Relaxed structures from a DFT study of Re on Al's site in YAl3N4 (Cm)

They can include metastable forms and reference structures, such as a clean host or a free molecule. Learned potentials proposed many of the starting structures, and made any amorphous part.

A periodic cell (Al26N36ReY9, charge -1, net moment 1 μB), relaxed in DD-RSH-CAM with forces of up to 0.14 eV/Å left:
72
Lattice="0 -9.8123 0 9.1326 0 5.0285 -8.6343 -4.9061 5.0669" pbc="T T T"
Y -0.033 -9.814 0.074
N 0.128 -4.909 1.319
N 0.16 -8.14 1.362
N 0.162 -1.678 1.357
Al 1.858 -8.158 2.114
Al 1.828 -4.904 2.079
Al 1.862 -1.649 2.106
Al -3.734 -9.813 2.207
Al -1.433 -8.112 2.315
Al -1.431 -1.706 2.314
Al -1.347 -4.909 2.441
N -1.865 -9.816 2.855
N 4.698 -8.165 3.401
N -1.241 -6.552 3.433
N 4.724 -4.904 3.438
N -1.238 -3.266 3.433
N 4.695 -1.641 3.402
N 1.233 -4.902 3.94
N 1.358 -8.101 3.988
N -4.631 -6.521 3.969
N -4.629 -3.287 3.97
N 1.348 -1.693 3.984
N -4.518 -9.811 4.143
Al 6.304 -8.141 4.43
Al 6.301 -1.67 4.429
Al -5.448 -11.423 4.52
Al -5.448 -8.199 4.518
Al 0.374 -6.544 4.452
Al -5.539 -4.904 4.496
Al 6.327 -4.904 4.458
Al 0.373 -3.273 4.457
Re 0.806 -9.821 4.93
Y -2.418 -9.81 4.984
Y 3.169 -4.909 4.99
Y -2.718 -13.078 5.05
Y -2.72 -6.54 5.051
Y 3.32 -11.398 5.159
Y 3.319 -8.235 5.152
N 5.988 -7.997 6.348
N 5.985 -1.818 6.348
N -2.558 -11.433 6.379
N -2.561 -8.186 6.379
N 3.319 -6.496 6.381
N -2.567 -4.903 6.392
N 3.319 -3.325 6.384
N 0.093 -6.538 6.54
N -5.836 -4.905 6.543
N 6.022 -4.907 6.496
N 0.094 -3.27 6.536
N -5.827 -11.443 6.559
N 3.662 -9.815 6.562
N -5.827 -8.178 6.559
N 0.141 -9.807 6.726
Al 5.035 -6.497 7.096
Al 5.036 -3.319 7.096
Al -0.896 -11.496 7.178
Al -0.897 -8.122 7.177
Al -0.875 -4.906 7.163
Al -4.046 -11.427 7.491
Al -4.046 -8.193 7.492
Al 1.893 -6.534 7.526
Al -4.052 -4.905 7.51
Al 1.891 -3.28 7.525
Al 2.113 -9.814 7.551
N 2.08 -11.453 8.512
N 2.082 -8.173 8.513
N 1.959 -4.906 8.541
N -1.4 -11.439 9.002
N -1.403 -8.181 9.002
N -1.435 -4.905 9.022
Y 0.542 -11.447 10.065
Y 0.54 -8.184 10.063

A periodic cell (Al26N36ReY9, charge -2), relaxed in DD-RSH-CAM:
72
Lattice="0 -9.8123 0 9.1326 0 5.0285 -8.6343 -4.9061 5.0669" pbc="T T T"
Y -0.029 -9.812 0.083
N 0.165 -8.122 1.35
N 0.121 -4.907 1.305
N 0.167 -1.689 1.35
Al 1.858 -8.15 2.122
Al 1.819 -4.906 2.072
Al 1.858 -1.66 2.123
Al -3.712 -9.812 2.242
Al -1.421 -8.102 2.315
Al -1.42 -1.71 2.314
Al -1.344 -4.907 2.438
N -1.834 -9.812 2.86
N 4.695 -8.168 3.405
N -1.239 -6.547 3.437
N 4.719 -4.906 3.438
N -1.238 -3.267 3.434
N 4.694 -1.643 3.404
N 1.221 -4.903 3.936
N 7.2 -9.811 3.964
N 1.368 -8.085 3.991
N -4.634 -6.52 3.967
N -4.634 -3.289 3.967
N 1.368 -1.723 3.993
N -4.454 -9.811 4.171
Al 6.298 -8.14 4.439
Al 6.297 -1.67 4.438
Al -5.44 -11.399 4.486
Al -5.441 -8.223 4.488
Al 0.376 -6.547 4.457
Al -5.547 -4.905 4.494
Al 6.321 -4.905 4.463
Al 0.376 -3.263 4.457
Re 0.889 -9.81 4.94
Y -2.724 -13.081 5.048
Y -2.318 -9.812 5.018
Y 3.159 -4.909 4.986
Y -2.724 -6.544 5.051
Y 3.327 -11.37 5.174
Y 3.328 -8.257 5.174
N -2.582 -11.452 6.379
N -2.582 -8.175 6.381
N 6.005 -7.984 6.36
N 3.321 -6.484 6.382
N -2.575 -4.906 6.394
N 3.321 -3.332 6.381
N 6.005 -1.827 6.359
N 0.081 -6.54 6.546
N -5.839 -4.905 6.543
N 6.024 -4.906 6.5
N 0.082 -3.271 6.546
N -5.833 -11.438 6.553
N 3.712 -9.815 6.598
N -5.832 -8.186 6.553
N 0.014 -9.812 6.761
Al 5.034 -6.492 7.095
Al 5.034 -3.319 7.094
Al -0.915 -11.477 7.186
Al -0.916 -8.147 7.187
Al -0.88 -4.905 7.167
Al 2.016 -9.812 7.408
Al -4.06 -11.432 7.489
Al -4.06 -8.193 7.489
Al 1.89 -6.543 7.518
Al -4.06 -4.906 7.518
Al 1.889 -3.271 7.517
N 2.084 -11.442 8.484
N 2.084 -8.184 8.486
N 1.95 -4.906 8.541
N -1.413 -11.443 9.015
N -1.415 -8.178 9.015
Y 0.553 -11.439 10.036
Y 0.552 -8.186 10.038

A periodic cell (Al26N36ReY9, charge -3, net moment 3 μB), relaxed in DD-RSH-CAM with forces of up to 0.17 eV/Å left:
72
Lattice="0 -9.8123 0 9.1326 0 5.0285 -8.6343 -4.9061 5.0669" pbc="T T T"
Y -0.034 -9.811 0.052
N 0.15 -8.116 1.302
N 0.121 -4.907 1.267
N 0.151 -1.696 1.298
Al 1.814 -4.904 2.05
Al 1.854 -8.136 2.086
Al 1.858 -1.67 2.076
Al -3.753 -9.812 2.208
Al -1.42 -8.113 2.3
Al -1.421 -1.705 2.297
Al -1.335 -4.908 2.416
N -1.837 -9.815 2.832
N 4.671 -8.178 3.406
N -1.24 -6.547 3.399
N 4.686 -4.906 3.443
N -1.241 -3.269 3.396
N 4.67 -1.633 3.403
N 1.416 -8.033 3.888
N 7.175 -6.552 3.95
N 1.194 -4.898 3.909
N 1.42 -1.77 3.876
N 7.176 -9.81 3.966
N -4.6 -6.52 3.961
N -4.598 -3.291 3.963
N 7.171 -3.253 3.954
N -4.478 -9.812 4.11
Al 6.272 -8.144 4.441
Al 0.39 -6.589 4.413
Al 0.387 -3.211 4.415
Al 6.269 -1.663 4.441
Al -5.425 -11.413 4.505
Al -5.425 -8.212 4.504
Al -5.517 -4.905 4.495
Al 6.297 -4.904 4.455
Y -2.68 -13.065 5.048
Y -2.34 -9.812 4.991
Y -2.683 -6.557 5.048
Y 3.114 -4.91 4.975
Y 3.25 -11.392 5.136
Re 0.656 -9.852 5.055
Y 3.245 -8.242 5.131
N -2.594 -11.437 6.393
N -2.592 -8.187 6.393
N 5.976 -8.006 6.362
N 3.316 -6.493 6.369
N -2.574 -4.905 6.386
N 3.315 -3.331 6.371
N 5.972 -1.808 6.36
N -5.816 -11.428 6.514
N 3.635 -9.815 6.546
N -5.813 -8.195 6.509
N -5.83 -4.904 6.5
N 6.015 -4.907 6.49
N 0.089 -6.524 6.578
N 0.089 -3.289 6.582
N 0.06 -9.8 7.005
Al 5.03 -6.5 7.084
Al 5.03 -3.316 7.085
Al -0.896 -11.457 7.164
Al -0.901 -8.157 7.173
Al -0.879 -4.906 7.171
Al -4.071 -11.433 7.49
Al 2.04 -9.819 7.512
Al -4.069 -8.193 7.488
Al 1.893 -6.538 7.521
Al -4.07 -4.906 7.498
Al 1.889 -3.28 7.52
N 2.114 -11.468 8.511
N 2.115 -8.165 8.51
N 1.983 -4.909 8.541
Y 0.52 -11.437 9.998
Y 0.52 -8.19 9.996

A periodic cell (Al26N36ReY9, charge -4, net moment 2 μB), relaxed in DD-RSH-CAM:
72
Lattice="0 -9.8123 0 9.1326 0 5.0285 -8.6343 -4.9061 5.0669" pbc="T T T"
Y -0.03 -9.813 0.04
N 0.156 -8.109 1.28
N 0.117 -4.907 1.263
N 0.159 -1.704 1.281
Al 1.809 -4.906 2.047
Al 1.856 -8.134 2.076
Al 1.858 -1.678 2.077
Al -3.721 -9.812 2.247
Al -1.407 -8.105 2.293
Al -1.406 -1.707 2.292
Al -1.336 -4.906 2.414
N -1.808 -9.812 2.842
N 4.664 -8.178 3.406
N -1.241 -6.542 3.399
N 4.681 -4.906 3.441
N -1.24 -3.269 3.398
N 4.664 -1.633 3.403
N 1.42 -8.017 3.867
N 1.188 -4.904 3.911
N 1.425 -1.796 3.868
N 7.167 -9.812 3.978
N 7.156 -6.563 3.973
N -4.6 -6.521 3.96
N -4.6 -3.291 3.96
N 7.154 -3.248 3.974
N -4.416 -9.813 4.149
Al 0.388 -6.599 4.413
Al 0.389 -3.211 4.415
Al -5.417 -11.391 4.48
Al -5.417 -8.235 4.482
Al 6.257 -8.15 4.458
Al -5.522 -4.906 4.483
Al 6.291 -4.906 4.456
Al 6.256 -1.662 4.457
Y -2.688 -13.068 5.045
Y -2.223 -9.812 5.031
Y -2.689 -6.559 5.046
Y 3.109 -4.909 4.973
Re 0.756 -9.816 5.057
Y 3.245 -11.358 5.155
Y 3.241 -8.271 5.153
N -2.607 -11.452 6.391
N -2.608 -8.176 6.393
N 5.999 -7.995 6.377
N 3.318 -6.486 6.368
N -2.588 -4.907 6.386
N 3.318 -3.333 6.368
N 5.998 -1.819 6.376
N -5.822 -11.425 6.506
N -5.818 -8.202 6.503
N -5.833 -4.906 6.489
N 6.013 -4.907 6.493
N 3.705 -9.814 6.582
N 0.072 -6.515 6.597
N 0.072 -3.297 6.597
N -0.06 -9.81 7.06
Al 5.029 -6.501 7.084
Al 5.03 -3.313 7.084
Al -0.923 -11.466 7.192
Al -0.924 -8.157 7.194
Al -0.895 -4.906 7.18
Al 1.962 -9.813 7.374
Al -4.081 -11.436 7.486
Al -4.08 -8.19 7.485
Al 1.888 -6.55 7.511
Al -4.082 -4.906 7.505
Al 1.887 -3.263 7.509
N 2.118 -11.455 8.491
N 2.119 -8.17 8.494
N 1.981 -4.906 8.531
Y 0.527 -11.424 9.968
Y 0.525 -8.201 9.969

A periodic cell (Al26N36ReY9, charge +2), relaxed in DD-RSH-CAM with forces of up to 0.18 eV/Å left:
72
Lattice="0 -9.8123 0 9.1326 0 5.0285 -8.6343 -4.9061 5.0669" pbc="T T T"
N 0.162 -8.085 1.228
N 0.144 -4.856 1.291
N 0.189 -1.611 1.328
Al 1.821 -8.133 2.02
Al 1.9 -1.599 1.974
Al 1.827 -4.879 2.076
Al -1.264 -8.04 2.387
Al -1.342 -4.859 2.394
Al -1.292 -1.644 2.414
N -1.157 -9.694 3.339
N -1.238 -6.446 3.412
N 4.694 -4.889 3.422
N -1.187 -3.239 3.437
N 4.694 -1.63 3.443
N 4.643 -8.159 3.484
N -4.719 -9.796 3.937
N 1.129 -8.117 3.859
N 1.218 -11.424 3.976
N -4.61 -6.498 3.963
N 1.303 -4.887 3.958
N -4.604 -3.291 3.968
Al 0.342 -6.479 4.433
Al 6.302 -4.883 4.422
Al 6.326 -1.62 4.428
Al 6.286 -8.153 4.461
Al -5.519 -4.894 4.456
Al 0.347 -3.364 4.518
Al -5.474 -11.543 4.603
Re 0.403 -9.911 4.591
Al -5.471 -8.062 4.589
Y -2.712 -9.806 4.989
Y 3.046 -8.231 5.021
Y -2.701 -6.497 5.037
Y -2.698 -3.301 5.037
Y 3.242 -11.438 5.067
Y 3.24 -4.929 5.054
N -2.663 -11.446 6.343
N -0.21 -9.819 6.274
N 3.575 -9.82 6.341
N -2.651 -8.177 6.333
N 3.358 -6.6 6.355
N -2.575 -4.893 6.42
N 3.372 -3.266 6.373
N 6.112 -8.122 6.492
N 0.081 -6.547 6.505
N -5.822 -4.874 6.53
N 6.017 -4.882 6.464
N 0.086 -3.262 6.515
N 6.11 -1.639 6.494
N -5.822 -11.43 6.556
N -5.812 -8.137 6.552
Al 5.263 -9.776 7.019
Al -1.003 -11.551 7.128
Al -0.985 -8.075 7.108
Al 5.067 -6.542 7.1
Al 5.077 -3.265 7.115
Al -0.879 -4.907 7.158
Al -4.078 -11.442 7.534
Al -4.059 -8.168 7.52
Al 1.915 -6.555 7.502
Al -4.043 -4.878 7.538
Al 1.925 -3.264 7.514
Al 2.715 -9.81 7.913
N 2.121 -11.465 8.52
N 2.105 -8.163 8.533
N 1.998 -4.911 8.473
N -1.443 -14.698 9.011
N -1.456 -11.431 8.96
N -1.428 -8.162 8.956
Y 0.504 -11.367 9.991
Y 0.512 -8.137 10.037
Y 0.487 -14.682 10.075

A periodic cell (Al26N36ReY9), relaxed in DD-RSH-CAM with forces of up to 0.12 eV/Å left:
72
Lattice="0 -9.8123 0 9.1326 0 5.0285 -8.6343 -4.9061 5.0669" pbc="T T T"
Y -0.04 -9.811 0.099
N 0.13 -4.906 1.328
N 0.177 -8.135 1.396
N 0.179 -1.674 1.397
Al 1.903 -8.157 2.05
Al 1.828 -4.905 2.083
Al 1.902 -1.652 2.052
Al -3.742 -9.813 2.218
Al -1.437 -8.107 2.329
Al -1.436 -1.705 2.329
Al -1.35 -4.906 2.446
N -1.874 -9.812 2.87
N 4.694 -8.164 3.404
N 4.736 -4.906 3.433
N -1.236 -3.266 3.449
N 4.695 -1.648 3.403
N -1.236 -6.545 3.45
N 1.283 -8.141 4.025
N -4.642 -6.523 3.962
N 1.241 -4.902 3.959
N -4.643 -3.287 3.962
N 1.282 -1.663 4.034
N -4.534 -9.81 4.141
Al 6.317 -8.136 4.417
Al 6.318 -1.674 4.417
Al -5.463 -11.422 4.496
Al -5.464 -8.201 4.496
Al 0.335 -6.487 4.52
Al -5.545 -4.905 4.472
Al 6.339 -4.904 4.452
Al 0.334 -3.319 4.521
Re 0.864 -9.805 4.687
Y -8.594 -11.447 5.048
Y -2.469 -9.813 4.992
Y -8.594 -8.177 5.049
Y 3.191 -4.909 4.993
Y -2.737 -13.085 5.055
Y -2.737 -6.542 5.057
Y 3.384 -11.388 5.188
Y 3.386 -8.241 5.192
N 5.974 -8 6.343
N 5.976 -1.811 6.343
N -2.542 -11.441 6.374
N -2.541 -8.188 6.376
N 3.312 -6.494 6.383
N -2.564 -4.907 6.396
N 3.312 -3.322 6.383
N 0.094 -6.536 6.532
N -5.823 -4.905 6.545
N 6.023 -4.906 6.498
N 0.094 -3.277 6.533
N -5.817 -11.444 6.561
N 3.639 -9.818 6.588
N -5.818 -8.178 6.562
N 0.182 -9.815 6.662
Al 5.034 -6.487 7.099
Al 5.034 -3.324 7.098
Al -0.866 -11.462 7.163
Al -0.866 -8.164 7.164
Al -0.876 -4.906 7.17
Al -4.024 -11.424 7.492
Al 2.026 -9.815 7.54
Al -4.024 -8.201 7.492
Al 1.882 -6.528 7.527
Al -4.035 -4.906 7.519
Al 1.882 -3.287 7.528
N 2.057 -11.456 8.505
N 2.058 -8.171 8.503
N 1.941 -4.908 8.551
N -1.389 -11.436 8.995
N -1.389 -8.184 8.995
N -1.43 -4.905 9.025

A periodic cell (Al26N36ReY9), relaxed in DD-RSH-CAM with forces of up to 0.22 eV/Å left:
72
Lattice="0 -9.8123 0 9.1326 0 5.0285 -8.6343 -4.9061 5.0669" pbc="T T T"
Y -0.033 -9.812 0.086
N 0.132 -4.906 1.321
N 0.166 -8.141 1.385
N 0.169 -1.67 1.384
Al 1.876 -8.168 2.09
Al 1.831 -4.904 2.08
Al 1.879 -1.641 2.084
Al -3.735 -9.814 2.198
Al -1.436 -8.11 2.326
Al -1.433 -1.704 2.326
Al -1.347 -4.908 2.441
N -1.872 -9.813 2.876
N 4.699 -8.164 3.405
N -1.236 -6.547 3.44
N 4.731 -4.905 3.429
N -1.234 -3.268 3.441
N 4.698 -1.646 3.405
N 1.247 -4.904 3.95
N 1.316 -8.139 4.019
N -4.637 -6.521 3.968
N -4.637 -3.287 3.966
N 1.301 -1.661 4.017
N -4.568 -9.811 4.133
Al 6.316 -8.142 4.422
Al 6.333 -4.903 4.448
Al 6.316 -1.668 4.423
Al -5.463 -11.438 4.526
Al -5.463 -8.185 4.525
Al 0.356 -6.512 4.484
Al -5.543 -4.904 4.484
Al 0.355 -3.303 4.487
Re 0.807 -9.816 4.832
Y -2.5 -9.812 4.978
Y -8.598 -8.168 5.05
Y -2.725 -6.54 5.05
Y 3.189 -4.908 4.993
Y -2.726 -3.272 5.048
Y -8.597 -11.456 5.051
Y 3.354 -11.397 5.161
Y 3.356 -8.232 5.162
N 5.979 -8.005 6.344
N 5.982 -1.808 6.344
N -2.549 -11.437 6.371
N -2.548 -8.189 6.372
N 3.317 -6.499 6.381
N -2.562 -4.906 6.393
N 3.316 -3.317 6.381
N 0.095 -6.539 6.533
N -5.824 -4.906 6.547
N 6.024 -4.906 6.492
N 0.097 -3.271 6.531
N -5.827 -11.454 6.568
N 0.184 -9.812 6.637
N 3.649 -9.816 6.554
N -5.826 -8.169 6.566
Al 5.037 -6.492 7.098
Al 5.037 -3.319 7.096
Al -0.889 -11.504 7.169
Al -0.889 -8.118 7.168
Al -0.871 -4.904 7.162
Al -4.034 -11.429 7.492
Al -4.034 -8.194 7.491
Al 1.889 -6.53 7.527
Al -4.038 -4.905 7.514
Al 1.89 -3.285 7.528
Al 2.138 -9.814 7.595
N 2.067 -11.456 8.514
N 2.068 -8.171 8.514
N 1.952 -4.908 8.542
N -1.391 -11.436 8.994
N -1.391 -8.182 8.992
N -1.428 -4.904 9.017

A periodic cell (Al26N36ReY9, charge -2, net moment 2 μB), relaxed in DD-RSH-CAM:
72
Lattice="0 -9.8123 0 9.1326 0 5.0285 -8.6343 -4.9061 5.0669" pbc="T T T"
Y -0.031 -9.809 0.089
N 0.158 -8.11 1.342
N 0.123 -4.897 1.311
N 0.164 -1.677 1.37
Al 1.88 -8.126 2.072
Al 1.821 -4.9 2.077
Al -3.745 -9.82 2.234
Al 1.845 -1.655 2.158
Al -1.435 -8.098 2.308
Al -1.429 -1.704 2.321
Al -1.347 -4.894 2.443
N -1.855 -9.805 2.843
N 4.699 -8.177 3.396
N -1.249 -6.535 3.426
N 4.718 -4.919 3.445
N -1.249 -3.257 3.445
N 4.694 -1.657 3.404
N 1.431 -7.964 3.914
N 1.213 -4.89 3.937
N -4.622 -6.525 3.98
N -4.635 -3.291 3.963
N 1.349 -1.743 4.031
N 7.198 -0.013 3.97
N -4.465 -9.807 4.152
Al 6.3 -8.151 4.431
Al 6.299 -1.684 4.437
Al -5.44 -11.403 4.487
Al -5.441 -8.217 4.504
Al 0.366 -6.513 4.456
Al -5.541 -4.912 4.499
Al 6.323 -4.916 4.466
Al 0.375 -3.258 4.481
Re 0.866 -9.597 4.796
Y -2.327 -9.825 5.001
Y 3.147 -4.915 4.983
Y 3.301 -11.393 5.138
Y -2.708 -6.573 5.065
Y -2.729 -3.29 5.057
Y 3.368 -8.24 5.202
N -2.561 -11.46 6.377
N -2.556 -8.213 6.395
N 5.963 -7.999 6.353
N 3.322 -6.474 6.401
N -2.574 -4.93 6.399
N 3.316 -3.329 6.375
N 5.994 -1.825 6.359
N -5.815 -11.427 6.523
N -5.838 -4.9 6.536
N 6.023 -4.905 6.502
N 3.649 -9.852 6.588
N -5.828 -8.182 6.558
N 0.088 -6.545 6.551
N 0.085 -3.3 6.563
N 0.075 -9.884 6.782
Al 5.036 -6.483 7.11
Al 5.029 -3.318 7.092
Al -0.885 -11.491 7.187
Al -0.867 -8.203 7.177
Al -0.879 -4.922 7.175
Al -4.044 -11.436 7.484
Al 1.991 -9.8 7.465
Al -4.047 -8.212 7.491
Al 1.88 -6.541 7.52
Al -4.063 -4.914 7.515
Al 1.891 -3.286 7.526
N 2.085 -11.451 8.491
N 2.079 -8.179 8.504
N 1.956 -4.914 8.551
N -1.42 -11.459 9.021
N -1.407 -8.193 9.016
Y 0.544 -11.425 10.033
Y 0.544 -8.17 10.058

A periodic cell (Al26N36ReY9, charge -3, net moment 1 μB), relaxed in DD-RSH-CAM with forces of up to 0.44 eV/Å left:
72
Lattice="0 -9.8123 0 9.1326 0 5.0285 -8.6343 -4.9061 5.0669" pbc="T T T"
Y -0.028 -9.812 0.079
N 0.166 -8.113 1.333
N 0.123 -4.906 1.294
N 0.168 -1.697 1.333
Al 1.862 -8.132 2.117
Al 1.817 -4.905 2.07
Al 1.863 -1.677 2.119
Al -3.721 -9.812 2.256
Al -1.419 -8.102 2.309
Al -1.419 -1.711 2.309
Al -1.338 -4.906 2.434
N -1.825 -9.813 2.841
N 4.69 -8.171 3.407
N -1.244 -6.544 3.425
N 4.71 -4.907 3.445
N -1.243 -3.268 3.424
N 4.688 -1.641 3.406
N 1.2 -4.903 3.929
N 7.19 -9.812 3.979
N 1.398 -8.033 3.953
N -4.62 -6.521 3.97
N 7.2 -6.546 3.967
N -4.619 -3.289 3.971
N 7.197 -3.263 3.969
N 1.4 -1.778 3.955
N -4.421 -9.812 4.163
Al 0.378 -6.562 4.449
Al -5.428 -11.387 4.475
Al -5.429 -8.236 4.477
Al 6.286 -8.14 4.453
Al -5.535 -4.905 4.498
Al 6.312 -4.905 4.472
Al 0.379 -3.245 4.452
Al 6.283 -1.67 4.452
Re 0.834 -9.809 4.901
Y -2.219 -9.812 5.03
Y 3.134 -4.907 4.978
Y -2.708 -13.074 5.056
Y -2.709 -6.551 5.057
Y 3.303 -11.373 5.177
Y 3.305 -8.253 5.176
N -2.58 -11.447 6.391
N -2.58 -8.179 6.392
N 6 -7.984 6.37
N 3.322 -6.474 6.386
N -2.578 -4.907 6.396
N 3.322 -3.341 6.386
N 6 -1.828 6.37
N -5.825 -11.43 6.537
N -5.824 -8.194 6.535
N -5.837 -4.905 6.528
N 6.023 -4.906 6.506
N 3.705 -9.813 6.594
N 0.082 -6.528 6.571
N 0.083 -3.286 6.573
N -0.025 -9.811 6.875
Al 5.034 -6.492 7.097
Al 5.035 -3.32 7.096
Al -0.903 -11.464 7.197
Al -0.905 -8.158 7.2
Al -0.883 -4.906 7.18
Al 1.962 -9.813 7.355
Al -4.059 -11.43 7.488
Al -4.059 -8.196 7.488
Al 1.891 -6.544 7.522
Al -4.067 -4.906 7.519
Al 1.89 -3.27 7.521
N 2.094 -11.442 8.481
N 2.093 -8.185 8.483
N 1.963 -4.907 8.549
Y 0.549 -11.434 10.014
Y 0.546 -8.19 10.016

A periodic cell (Al26N36ReY9, charge -1, net moment 3 μB), relaxed in DD-RSH-CAM with forces of up to 0.17 eV/Å left:
72
Lattice="0 -9.8123 0 9.1326 0 5.0285 -8.6343 -4.9061 5.0669" pbc="T T T"
Y -0.034 -9.811 0.095
N 0.128 -4.906 1.315
N 0.162 -8.13 1.375
N 0.162 -1.679 1.376
Al 1.874 -8.135 2.1
Al 1.826 -4.905 2.079
Al 1.873 -1.672 2.105
Al -1.441 -8.105 2.321
Al -1.441 -1.71 2.321
Al -1.348 -4.907 2.441
N -1.857 -9.813 2.853
N 4.698 -8.165 3.405
N -1.247 -6.544 3.434
N 4.723 -4.907 3.444
N -1.246 -3.269 3.434
N 4.697 -1.649 3.405
N 1.225 -4.902 3.938
N 1.36 -8.043 3.984
N -4.627 -6.521 3.976
N -4.626 -3.288 3.976
N 1.356 -1.758 3.99
N -4.527 -9.81 4.118
Al 6.31 -8.138 4.425
Al 6.31 -1.672 4.424
Al -5.451 -11.425 4.516
Al -5.453 -8.197 4.517
Al 0.368 -6.519 4.468
Al -5.536 -4.905 4.504
Al 6.329 -4.904 4.46
Al 0.369 -3.287 4.47
Re 0.774 -9.802 4.745
Y -2.442 -9.812 4.978
Y 3.158 -4.908 4.994
Y -2.71 -13.08 5.063
Y -2.711 -6.548 5.064
Y 3.327 -11.401 5.152
Y 3.328 -8.226 5.153
N 5.966 -8.005 6.35
N 5.966 -1.807 6.349
N -2.541 -11.428 6.382
N -2.54 -8.199 6.384
N 3.317 -6.491 6.39
N -2.565 -4.907 6.402
N 3.317 -3.324 6.39
N -5.811 -11.436 6.549
N 0.103 -6.531 6.544
N 6.023 -4.906 6.497
N 0.102 -3.28 6.545
N 3.602 -9.815 6.553
N -5.812 -8.185 6.55
N -5.834 -4.905 6.553
N 0.169 -9.814 6.708
Al 5.032 -6.489 7.103
Al 5.032 -3.322 7.102
Al -0.853 -11.464 7.162
Al 5.37 -9.812 7.231
Al -0.852 -8.161 7.162
Al -0.869 -4.906 7.171
Al -4.028 -11.424 7.493
Al -4.028 -8.203 7.493
Al 1.888 -6.529 7.533
Al -4.049 -4.907 7.517
Al 1.888 -3.289 7.533
Al 2.058 -9.815 7.571
N 2.074 -11.46 8.519
N 2.073 -8.171 8.52
N 1.958 -4.909 8.559
N -1.399 -11.437 9
N -1.399 -8.183 9
N -1.431 -4.905 9.031
Y 0.536 -11.449 10.068
Y 0.536 -8.174 10.071

A periodic cell (Al26N36ReY9, charge +1, net moment 3 μB), relaxed in DD-RSH-CAM with forces of up to 0.27 eV/Å left:
72
Lattice="0 -9.8123 0 9.1326 0 5.0285 -8.6343 -4.9061 5.0669" pbc="T T T"
N 0.164 -8.174 1.313
N 0.148 -4.916 1.335
N 0.164 -1.657 1.313
Al 1.875 -8.172 2.009
Al 1.875 -1.656 2.009
Al 1.852 -4.914 2.075
Al -1.317 -8.154 2.419
Al -1.342 -4.915 2.431
Al -1.316 -1.676 2.419
N -1.185 -9.821 3.37
N 4.697 -8.184 3.438
N -1.218 -6.54 3.441
N 4.721 -4.915 3.417
N -1.218 -3.291 3.441
N 4.697 -1.646 3.438
N 1.25 -8.147 3.91
N 1.248 -1.678 3.911
N -4.603 -9.82 3.983
N -4.629 -6.544 3.955
N 1.299 -4.912 3.954
N -4.629 -3.283 3.955
Al 6.322 -4.914 4.445
Al -5.498 -11.459 4.475
Al -5.499 -8.182 4.475
Al 6.314 -8.186 4.457
Al 0.366 -6.489 4.472
Al -5.518 -4.914 4.454
Al 0.365 -3.337 4.474
Al 6.314 -1.642 4.458
Re 0.529 -9.818 4.604
Y -2.671 -9.823 5.027
Y -2.718 -6.55 5.044
Y 3.238 -4.916 5.026
Y -2.718 -3.28 5.044
Y 3.207 -11.44 5.055
Y 3.208 -8.204 5.055
N -2.561 -11.45 6.38
N 3.448 -9.823 6.412
N -2.561 -8.194 6.38
N 3.36 -6.557 6.364
N -2.567 -4.916 6.387
N 3.361 -3.275 6.365
N -5.807 -11.453 6.519
N -5.807 -8.188 6.52
N 6.055 -8.173 6.496
N 0.103 -6.548 6.508
N -5.816 -4.914 6.521
N 6.022 -4.915 6.485
N 0.103 -3.282 6.509
N 6.055 -1.656 6.496
N 0.163 -9.821 6.579
Al 5.129 -9.82 7.132
Al 5.064 -6.553 7.113
Al -0.873 -4.915 7.143
Al 5.065 -3.276 7.112
Al -0.891 -11.512 7.163
Al -0.892 -8.13 7.163
Al -4.034 -11.454 7.51
Al 2 -9.822 7.545
Al -4.035 -8.188 7.51
Al 1.904 -6.549 7.496
Al -4.032 -4.916 7.514
Al 1.904 -3.283 7.496
N 2.026 -11.462 8.487
N 2.027 -8.181 8.487
N 1.998 -4.916 8.479
N -1.422 -11.46 9.005
N -1.422 -8.179 9.006
N -1.432 -4.914 9.005
Y 0.513 -11.446 10.074
Y 0.512 -8.198 10.075
Y 0.494 -4.915 10.082

A periodic cell (Al26N36ReY9, charge -1, atomic moments summing to 0.9 μB), relaxed in r2SCAN with forces of up to 0.15 eV/Å left:
72
Lattice="0 -9.8123 0 9.1326 0 5.0285 -8.6343 -4.9061 5.0669" pbc="T T T"
Y -0.044 -9.809 0.088
N 0.127 -4.903 1.324
N 0.167 -8.12 1.363
N 0.171 -1.676 1.376
Al 1.875 -8.157 2.088
Al 1.83 -4.905 2.076
Al 1.869 -1.651 2.116
Al -3.722 -9.812 2.216
Al -1.433 -8.096 2.311
Al -1.43 -1.709 2.316
Al -1.354 -4.902 2.441
N -1.841 -9.808 2.841
N 4.69 -8.171 3.397
N -1.238 -6.544 3.432
N 4.729 -4.91 3.433
N -1.239 -3.26 3.433
N 4.697 -1.65 3.391
N 1.227 -4.902 3.938
N 1.341 -8.107 3.963
N -4.638 -6.522 3.968
N -4.643 -3.289 3.963
N 1.352 -1.704 3.997
N -4.492 -9.81 4.148
Al 6.299 -8.145 4.43
Al 6.304 -1.671 4.43
Al -5.443 -11.416 4.511
Al -5.443 -8.208 4.517
Al 0.366 -6.527 4.469
Al -5.546 -4.908 4.497
Al 6.327 -4.907 4.467
Al 0.372 -3.267 4.467
Re 0.818 -9.761 4.926
Y -2.371 -9.818 4.982
Y -8.585 -8.173 5.037
Y 3.17 -4.91 4.986
Y -2.728 -3.277 5.048
Y -2.723 -6.555 5.053
Y 3.329 -11.39 5.152
Y 3.327 -8.242 5.175
N 5.979 -7.996 6.349
N 5.989 -1.816 6.349
N -2.562 -11.445 6.382
N -2.556 -8.201 6.388
N 3.316 -6.489 6.392
N -2.565 -4.914 6.398
N 3.316 -3.324 6.385
N -5.823 -11.442 6.549
N 0.096 -6.547 6.531
N -5.833 -4.904 6.538
N 6.023 -4.906 6.497
N 0.095 -3.278 6.537
N 3.672 -9.825 6.581
N -5.824 -8.182 6.552
N 0.113 -9.829 6.744
Al 5.034 -6.491 7.101
Al 5.033 -3.317 7.097
Al -0.898 -11.509 7.18
Al -0.895 -8.133 7.185
Al -0.871 -4.909 7.164
Al -4.052 -11.431 7.489
Al 2.081 -9.808 7.521
Al -4.051 -8.204 7.488
Al 1.88 -6.536 7.526
Al -4.058 -4.908 7.508
Al 1.883 -3.282 7.525
N 2.084 -11.449 8.496
N 2.082 -8.178 8.503
N 1.947 -4.91 8.542
N -1.41 -11.444 9.005
N -1.404 -8.184 9.009
N -1.443 -4.908 9.02
Y 0.544 -11.436 10.051
